According to ωB97M-V//ωB97X-D3(BJ), the gas-phase dissociation ZnEt(OSiH3)⁻ → ZnEt⁻ + SiH3O (remark: not checked against measurements) has a reaction energy for dissociation at 0 K of 3.94 eV.